Relaxed structures from a DFT study of Cu on Ga's site at the perfect screw dislocation in GaAs (F-43m)

They can include metastable forms and reference structures, such as a clean host or a free molecule. Learned potentials proposed many of the starting structures, and made any amorphous part.

The defect in the dipole's cell (As288CuGa287), relaxed in r2SCAN:
576
Lattice="21.2493 -19.6576 2.0034 20.655 19.6576 -2.0062 0 0 16.0337" pbc="T T T"
Ga 30.109 10.237 -0.985
As 13.838 9.356 -0.758
As 27.776 9.476 -0.767
Ga 13.839 6.9 -0.684
As 25.461 6.197 -0.577
Ga 16.152 10.187 -0.598
Ga 23.124 10.264 -0.576
As 16.149 12.643 -0.561
Ga 25.431 13.558 -0.604
As 18.511 6.124 -0.506
Ga 20.821 6.967 -0.495
As 20.811 9.422 -0.533
As 23.116 12.72 -0.511
Ga 18.459 13.482 -0.473
Ga 18.538 3.672 -0.361
As 18.434 15.937 -0.325
Ga 20.734 16.788 -0.297
Ga 23.189 0.44 -0.046
Ga 40.7 0.404 0.003
As 20.644 19.238 -0.045
Ga 5.789 0.481 0.111
Ga 33.655 0.338 0.233
As 25.656 -3.672 0.404
Ga 14.123 -2.954 0.381
As 5.688 2.92 0.384
Ga 35.977 3.63 0.429
Ga 27.932 -2.769 0.481
As 31.409 -0.525 0.647
As 33.666 2.798 0.586
Ga 8.003 3.692 0.621
As 11.854 -3.881 0.691
As 8.01 6.157 0.737
Ga 11.813 -6.296 0.767
As 30.428 -6.959 0.86
Ga 31.295 6.943 0.869
As 10.341 9.39 0.992
As 31.293 9.403 0.964
As 9.461 -6.966 1.111
Ga 28.985 3.722 1.091
Ga 10.331 6.932 1.068
Ga 32.766 -6.221 1.226
As 28.964 6.178 1.153
Ga 12.681 10.137 1.229
As 32.774 -3.782 1.336
As 12.727 2.784 1.331
Ga 26.613 10.291 1.275
As 15.017 6.091 1.368
Ga 24.296 7.007 1.435
As 17.323 9.381 1.423
As 24.294 9.462 1.413
As 26.615 12.749 1.357
Ga 7.042 -2.769 1.523
As 26.669 2.913 1.534
Ga 15.03 3.635 1.517
As 21.986 6.163 1.52
Ga 17.33 6.926 1.473
Ga 19.635 10.221 1.471
As 19.625 12.675 1.525
Ga 14.996 13.433 1.45
Ga 21.933 13.518 1.518
As 4.741 -3.64 1.579
Ga 35.064 -2.929 1.63
As 10.715 -0.568 1.661
As 19.705 2.855 1.683
Ga 22.005 3.708 1.658
As 21.899 15.97 1.678
Ga 12.948 0.37 1.918
Ga 26.615 0.453 1.862
As 17.495 -0.451 2.034
As 35.069 -0.482 2.017
As 24.348 -0.394 1.993
Ga 2.273 0.437 1.995
Ga 19.783 0.408 1.986
As 6.961 -0.334 2.092
Ga 37.333 0.381 2.052
As 20.001 -16.805 2.287
Ga 22.306 -15.955 2.304
As 22.184 -3.692 2.298
Ga 17.567 -2.902 2.28
Ga 24.48 -2.835 2.339
As 22.283 -13.501 2.442
As 19.92 -6.987 2.444
As 15.267 -3.751 2.405
As 37.19 2.825 2.375
Ga 4.533 3.728 2.406
Ga 17.63 -12.736 2.488
Ga 24.594 -12.665 2.518
As 17.622 -10.279 2.539
As 24.593 -10.207 2.549
Ga 19.934 -9.443 2.492
Ga 15.279 -6.205 2.537
Ga 22.229 -6.146 2.451
As 15.316 -13.567 2.582
As 26.918 -6.913 2.611
As 29.283 -3.645 2.601
Ga 10.612 -2.914 2.611
Ga 12.967 -9.479 2.748
Ga 26.908 -9.367 2.684
As 9.176 3.009 2.724
Ga 32.506 3.633 2.676
As 12.968 -7.029 2.768
Ga 29.254 -6.105 2.797
As 32.478 6.097 2.812
Ga 30.156 0.42 2.919
As 30.17 2.872 3.046
Ga 30.116 10.243 3.017
Ga 9.076 0.605 3.07
As 11.524 6.101 3.142
As 33.947 -7.084 3.232
Ga 8.29 -6.097 3.181
Ga 11.523 3.637 3.232
Ga 27.794 6.99 3.194
As 27.791 9.449 3.232
Ga 31.617 -2.994 3.333
Ga 13.848 6.896 3.342
As 13.846 9.345 3.279
As 8.314 -3.628 3.36
As 25.474 6.19 3.423
Ga 16.158 10.179 3.42
Ga 23.115 10.26 3.433
Ga 25.422 13.55 3.403
Ga 25.493 3.736 3.52
As 18.498 6.119 3.505
Ga 20.809 6.965 3.514
As 20.802 9.42 3.478
As 16.158 12.632 3.464
As 23.107 12.714 3.499
Ga 18.464 13.479 3.546
As 36.247 -3.771 3.604
Ga 3.545 -2.834 3.645
As 16.212 2.817 3.588
Ga 18.522 3.664 3.649
Ga 38.541 -2.909 3.716
As 23.19 2.892 3.675
As 18.443 15.932 3.702
Ga 20.739 16.79 3.725
As 27.943 -0.382 3.835
As 38.522 -0.458 3.992
As 3.386 -0.394 3.982
As 20.967 -0.42 4.008
Ga 16.26 0.378 3.975
Ga 23.246 0.445 3.968
Ga 40.793 0.405 4.023
As 20.677 19.239 4.008
As 13.935 -0.481 4.073
Ga 5.653 0.438 4.069
Ga 34.013 0.35 4.09
As 23.478 -16.772 4.284
Ga 18.837 -15.987 4.327
As 18.734 -3.725 4.299
Ga 21.032 -2.87 4.272
As 31.814 -0.678 4.315
Ga 18.761 -6.179 4.442
As 25.697 -3.652 4.392
Ga 14.077 -2.925 4.39
Ga 28.01 -2.814 4.443
As 5.71 2.906 4.394
Ga 36.015 3.636 4.442
As 18.81 -13.533 4.47
As 25.761 -13.476 4.529
Ga 21.12 -12.693 4.457
As 21.108 -10.237 4.498
Ga 23.422 -9.401 4.536
As 16.452 -7.021 4.527
As 23.413 -6.944 4.478
Ga 14.149 -12.762 4.631
Ga 16.458 -9.475 4.56
Ga 25.731 -6.111 4.567
As 33.709 2.778 4.588
Ga 28.075 -12.659 4.702
As 14.146 -10.31 4.704
As 28.078 -10.208 4.711
As 11.744 -3.663 4.677
Ga 7.997 3.83 4.681
Ga 11.76 -6.148 4.767
As 7.988 6.251 4.76
Ga 30.408 -9.436 4.945
As 30.422 -6.984 4.864
Ga 31.303 6.936 4.868
As 10.341 9.404 5.005
As 31.291 9.396 4.966
As 9.452 -6.95 5.125
Ga 28.968 3.673 5.141
As 28.982 6.138 5.148
Ga 10.334 6.949 5.076
Ga 32.781 -6.337 5.218
As 32.827 -3.927 5.294
Ga 12.677 10.148 5.26
Ga 26.611 10.27 5.269
As 12.718 2.736 5.373
As 15.009 6.077 5.396
Ga 24.298 6.995 5.433
As 17.32 9.377 5.444
As 24.292 9.449 5.415
As 26.603 12.727 5.361
Ga 7.055 -2.809 5.501
As 26.663 2.912 5.538
Ga 15.024 3.612 5.545
As 21.986 6.159 5.522
Ga 17.324 6.919 5.489
Ga 19.632 10.221 5.486
As 19.624 12.677 5.546
Ga 14.992 13.43 5.467
Ga 21.935 13.522 5.532
As 4.74 -3.654 5.587
Ga 35.09 -2.975 5.619
Ga 9.033 0.554 5.677
As 19.709 2.853 5.682
Ga 22.011 3.706 5.652
As 21.904 15.977 5.698
Ga 26.775 0.476 5.834
As 17.504 -0.458 5.976
As 35.182 -0.52 6.001
As 6.823 -0.389 6.027
As 24.47 -0.39 5.983
Ga 19.788 0.405 5.954
Ga 37.418 0.373 6.043
Ga 12.845 0.33 6.134
Ga 2.303 0.441 6.054
As 20.018 -16.804 6.294
Ga 22.316 -15.956 6.311
As 22.217 -3.68 6.307
Ga 17.561 -2.906 6.274
Ga 24.527 -2.836 6.345
As 15.262 -3.759 6.385
As 37.209 2.81 6.384
Ga 4.535 3.731 6.39
As 22.292 -13.501 6.45
Ga 17.64 -12.729 6.498
Ga 24.601 -12.663 6.528
Ga 19.941 -9.434 6.503
As 19.931 -6.978 6.456
Ga 15.278 -6.213 6.532
Ga 22.244 -6.137 6.46
As 15.327 -13.565 6.6
As 17.628 -10.272 6.553
As 24.591 -10.209 6.557
As 26.904 -6.936 6.614
As 29.229 -3.676 6.603
Ga 12.964 -9.481 6.722
Ga 26.91 -9.393 6.687
As 12.96 -7.027 6.714
As 9.168 2.869 6.658
Ga 32.53 3.642 6.702
Ga 29.23 -6.138 6.796
Ga 10.607 -3.017 6.823
As 32.476 6.105 6.819
As 31.799 -0.677 6.862
Ga 30.108 10.227 7.022
As 10.692 -0.591 7.083
As 11.507 6.104 7.148
Ga 8.267 -6.111 7.197
Ga 31.573 -3.105 7.185
As 30.148 2.979 7.186
Ga 11.477 3.641 7.209
Ga 27.789 6.975 7.193
As 27.785 9.433 7.227
As 33.937 -7.072 7.274
As 13.831 9.362 7.308
As 8.27 -3.654 7.397
As 25.47 6.176 7.425
Ga 13.834 6.903 7.359
Ga 16.15 10.184 7.437
Ga 23.124 10.261 7.437
Ga 25.43 13.559 7.407
Ga 29.922 0.62 7.55
Ga 25.477 3.726 7.547
As 18.51 6.125 7.513
Ga 20.819 6.967 7.519
As 20.811 9.421 7.485
As 16.141 12.639 7.489
As 23.116 12.717 7.507
As 36.234 -3.778 7.626
As 16.241 2.815 7.602
Ga 18.45 13.481 7.562
Ga 38.528 -2.914 7.733
Ga 3.553 -2.822 7.655
As 23.178 2.883 7.674
Ga 18.538 3.674 7.653
As 18.417 15.934 7.727
Ga 20.719 16.788 7.74
Ga 23.264 0.436 7.946
As 38.503 -0.466 8.028
As 3.481 -0.38 8.022
As 20.959 -0.417 7.994
As 27.825 -0.411 8.018
Ga 33.882 0.326 7.952
Ga 16.424 0.38 7.97
Ga 40.767 0.403 8.046
As 20.634 19.235 8.026
As 14.183 -0.505 8.055
Ga 5.786 0.484 8.138
As 23.481 -16.766 8.3
Ga 18.851 -15.987 8.336
As 18.73 -3.716 8.3
Ga 21.034 -2.867 8.272
Ga 18.756 -6.173 8.449
As 25.71 -3.653 8.412
Ga 14.119 -2.955 8.397
As 5.688 2.925 8.405
Ga 35.996 3.606 8.441
As 18.815 -13.535 8.478
As 25.767 -13.472 8.542
Ga 21.124 -12.693 8.463
As 21.112 -10.238 8.506
Ga 23.425 -9.401 8.547
As 16.444 -7.011 8.536
As 23.415 -6.944 8.489
Ga 28.044 -2.865 8.528
Ga 14.147 -12.742 8.641
Ga 16.452 -9.468 8.57
Ga 25.732 -6.114 8.578
As 33.677 2.742 8.603
Ga 8.004 3.699 8.641
Ga 28.073 -12.634 8.747
As 14.13 -10.281 8.711
As 28.075 -10.187 8.738
As 11.851 -3.884 8.707
Ga 11.81 -6.3 8.782
As 8.011 6.166 8.757
As 30.406 -6.957 8.875
Ga 31.296 6.948 8.89
Ga 30.407 -9.417 8.957
As 10.333 9.411 9.015
As 31.29 9.406 8.977
As 9.458 -6.975 9.124
Ga 10.33 6.947 9.089
Ga 32.739 -6.214 9.214
Ga 28.909 3.775 9.246
As 28.954 6.212 9.185
As 32.728 -3.771 9.289
As 12.727 2.785 9.349
Ga 12.65 10.218 9.268
Ga 26.614 10.284 9.266
As 15.02 6.09 9.396
Ga 24.3 6.994 9.443
As 24.298 9.45 9.419
As 26.617 12.742 9.357
Ga 7.04 -2.768 9.541
Ga 15.031 3.633 9.538
As 21.989 6.156 9.528
Ga 17.333 6.925 9.495
As 17.326 9.38 9.45
Ga 19.638 10.219 9.492
As 19.626 12.673 9.55
Ga 14.958 13.469 9.479
Ga 21.934 13.515 9.537
As 4.74 -3.64 9.597
Ga 35.036 -2.94 9.608
As 26.628 2.928 9.576
As 10.712 -0.568 9.675
As 19.709 2.85 9.689
Ga 22.01 3.702 9.665
As 21.897 15.967 9.702
Ga 12.945 0.37 9.934
As 17.501 -0.454 10.036
As 34.998 -0.498 9.971
As 24.391 -0.396 10.01
Ga 2.264 0.437 10.041
Ga 19.792 0.403 9.978
Ga 37.285 0.355 10.03
Ga 26.653 0.499 9.96
As 6.961 -0.333 10.114
As 20.018 -16.805 10.309
Ga 22.317 -15.95 10.324
As 22.208 -3.686 10.312
Ga 17.569 -2.905 10.29
As 15.268 -3.752 10.418
Ga 24.517 -2.844 10.36
As 37.183 2.803 10.393
Ga 4.533 3.732 10.427
As 22.288 -13.497 10.461
Ga 17.631 -12.742 10.504
Ga 24.598 -12.661 10.536
Ga 19.937 -9.442 10.509
As 19.927 -6.985 10.46
Ga 22.239 -6.142 10.469
As 15.315 -13.585 10.598
As 17.622 -10.283 10.556
As 24.593 -10.204 10.568
As 26.903 -6.909 10.633
Ga 15.279 -6.206 10.552
Ga 10.611 -2.914 10.626
Ga 26.905 -9.364 10.703
As 29.241 -3.638 10.655
As 9.177 3.013 10.741
Ga 32.474 3.64 10.734
Ga 12.967 -9.479 10.765
As 12.968 -7.029 10.783
Ga 29.23 -6.104 10.817
As 32.468 6.104 10.83
As 31.698 -0.45 10.863
Ga 30.116 10.251 11.034
Ga 9.078 0.607 11.086
Ga 8.29 -6.1 11.192
Ga 31.543 -2.847 11.221
As 30.096 3.036 11.231
Ga 11.525 3.642 11.249
As 11.525 6.109 11.157
Ga 27.765 7.045 11.22
As 27.779 9.488 11.24
As 33.88 -6.971 11.29
As 13.837 9.377 11.288
As 8.315 -3.631 11.373
As 25.464 6.195 11.443
Ga 13.843 6.917 11.355
Ga 16.153 10.198 11.436
Ga 23.123 10.253 11.444
Ga 25.429 13.544 11.412
As 18.506 6.113 11.519
Ga 20.817 6.957 11.529
As 20.811 9.412 11.491
As 16.142 12.654 11.479
As 23.115 12.707 11.51
As 36.16 -3.735 11.645
As 16.219 2.81 11.6
Ga 25.463 3.744 11.596
Ga 18.453 13.487 11.56
Ga 38.47 -2.899 11.747
Ga 3.543 -2.836 11.664
Ga 29.865 0.685 11.724
As 23.168 2.89 11.69
Ga 18.529 3.658 11.661
As 18.416 15.941 11.713
Ga 20.719 16.789 11.738
As 3.389 -0.397 12.012
As 20.949 -0.427 12.002
Ga 16.266 0.372 11.982
Ga 23.221 0.442 11.973
Ga 33.714 0.353 12.006
As 20.638 19.237 12.019
As 13.938 -0.481 12.085
As 38.375 -0.453 12.052
As 27.753 -0.373 12.059
Ga 5.655 0.44 12.093
Ga 40.689 0.395 12.066
As 23.478 -16.77 12.309
Ga 18.829 -15.997 12.341
As 18.734 -3.729 12.309
Ga 21.032 -2.875 12.282
As 25.691 -3.646 12.437
Ga 14.079 -2.925 12.403
As 5.711 2.908 12.413
Ga 35.977 3.621 12.448
As 18.805 -13.541 12.487
As 25.764 -13.47 12.548
Ga 21.116 -12.697 12.474
As 21.105 -10.241 12.516
As 16.451 -7.023 12.542
As 23.409 -6.944 12.501
Ga 18.76 -6.183 12.457
Ga 14.144 -12.766 12.646
Ga 16.456 -9.478 12.576
Ga 23.42 -9.402 12.556
Ga 25.725 -6.106 12.6
Ga 28.012 -2.822 12.552
As 33.67 2.775 12.621
Ga 28.078 -12.645 12.722
As 14.143 -10.313 12.719
As 28.081 -10.19 12.731
As 11.745 -3.659 12.691
Ga 7.999 3.835 12.698
Ga 11.761 -6.143 12.782
As 7.991 6.257 12.777
As 30.399 -6.935 12.889
Ga 31.292 6.959 12.906
Ga 30.407 -9.399 12.967
As 10.341 9.419 13.015
As 31.293 9.416 12.983
As 9.453 -6.944 13.139
Ga 10.337 6.961 13.089
As 28.936 6.277 13.191
Ga 12.662 10.215 13.247
Ga 32.69 -6.081 13.254
Ga 28.897 3.86 13.28
Ga 26.607 10.284 13.294
As 32.619 -3.592 13.389
As 12.722 2.734 13.386
As 15.015 6.072 13.396
As 17.325 9.377 13.449
As 24.292 9.455 13.434
As 26.603 12.737 13.379
Ga 7.061 -2.811 13.514
As 21.987 6.157 13.541
Ga 17.329 6.918 13.499
Ga 24.295 7.002 13.461
Ga 19.639 10.218 13.496
As 19.63 12.675 13.548
Ga 14.971 13.476 13.472
Ga 21.942 13.519 13.54
As 4.748 -3.66 13.596
As 26.628 2.929 13.595
Ga 15.03 3.608 13.553
Ga 34.963 -2.894 13.652
Ga 9.042 0.556 13.691
As 19.705 2.851 13.699
Ga 22.004 3.704 13.681
As 21.91 15.974 13.698
As 17.5 -0.461 13.986
As 6.834 -0.39 14.042
As 24.337 -0.388 14.02
Ga 19.781 0.403 13.962
Ga 26.606 0.484 14.026
As 34.779 -0.465 14.07
Ga 12.853 0.329 14.149
Ga 2.277 0.438 14.068
Ga 37.127 0.364 14.084
As 19.994 -16.811 14.317
Ga 22.301 -15.964 14.33
As 22.19 -3.69 14.326
Ga 17.561 -2.908 14.286
As 15.262 -3.758 14.399
Ga 24.487 -2.83 14.375
As 37.155 2.812 14.406
Ga 4.53 3.728 14.406
As 22.285 -13.507 14.468
Ga 17.626 -12.739 14.513
Ga 24.597 -12.663 14.546
Ga 19.933 -9.443 14.52
As 19.92 -6.987 14.474
Ga 15.279 -6.21 14.547
Ga 22.23 -6.145 14.481
As 15.312 -13.575 14.613
As 17.62 -10.281 14.569
As 24.591 -10.207 14.576
As 26.907 -6.919 14.645
Ga 12.966 -9.472 14.739
Ga 26.911 -9.38 14.708
As 12.962 -7.02 14.729
As 29.223 -3.622 14.685
As 9.172 2.869 14.672
Ga 32.438 3.655 14.724
Ga 29.232 -6.093 14.838
Ga 10.611 -3.014 14.84
As 32.483 6.12 14.838
As 10.698 -0.589 15.101
As 30.138 2.904 15.07
As 33.905 -6.984 15.249
Ga 8.27 -6.108 15.215
Ga 11.481 3.641 15.222
As 11.509 6.103 15.157
Ga 27.77 7.033 15.251
As 8.273 -3.652 15.413
Ga 31.456 -2.77 15.488
As 36.193 -3.727 15.622
As 16.242 2.814 15.617
Ga 25.463 3.744 15.595
Ga 38.497 -2.897 15.739
Ga 3.559 -2.828 15.662
Cu 29.793 0.747 15.699
As 23.164 2.891 15.707
As 3.486 -0.384 16.019
As 20.905 -0.419 16.025
As 27.803 -0.365 15.992
As 38.405 -0.448 16.006
Ga 16.431 0.38 15.988
As 14.189 -0.504 16.074
As 23.473 -16.769 16.316
As 18.716 -3.719 16.319
Ga 21.015 -2.868 16.291
Ga 18.814 -16.004 16.352
As 18.797 -13.548 16.493
Ga 21.109 -12.706 16.479
As 21.102 -10.25 16.523
As 23.401 -6.958 16.508
Ga 18.75 -6.174 16.467
As 25.765 -13.475 16.558
Ga 16.452 -9.464 16.586
Ga 23.414 -9.411 16.564
As 16.44 -7.009 16.553
Ga 25.713 -6.121 16.604
Ga 14.142 -12.731 16.655
As 14.133 -10.271 16.726
Ga 28.072 -12.636 16.763
As 28.079 -10.188 16.754
Ga 30.411 -9.416 16.974
